DFT results

[rev-vdW-DF2] trigonal MoSSe3Ta in No. 156, As-on-S substitution (AsS), 1 in 4: mean density of states in a window of roughly ±0.4 eV centred on E_F = 0.467 states/eV per atom